We ran DFT-PBEsol on MnFe4Co2Pd [P4_2/mmc] and found that its volume is 11.7 Å³ per atom.